{"compound": "MgZr4Cu", "space_group": "No. 123", "method": "PBEsol", "lowest q = 0 optical phonon frequency ν_opt (minus sign if imaginary) [cm^-1]": 71.27, "phonon-induced electrical resistivity parallel to the basal plane at room temperature [μΩ·cm]": 52.97, "c-axis electron-phonon resistivity at room temperature [μΩ·cm]": 98.51, "EPC constant λ": 0.504, "mean free path of electrons at room temperature [nm]": 4.230}
{"compound": "Ti2V3C4", "space_group": "No. 12", "system": "under 4 GPa", "method": "PBEsol", "lowest q = 0 optical phonon frequency ν_opt (minus sign if imaginary) [cm^-1]": 228.7}